[rev-vdW-DF2] cyclic C(CHC)CH(O)CHCHCHCH adsorbed on the Ru(10-11) surface: shortest adsorbate-to-substrate C–Ru bond distance = 2.03 Å, shortest adsorbate-to-substrate O–Ru bond distance = 2.11 Å, largest C-C bond length inside the adsorbate = 1.53 Å, C-O bond length of the adsorbed species = 1.45 Å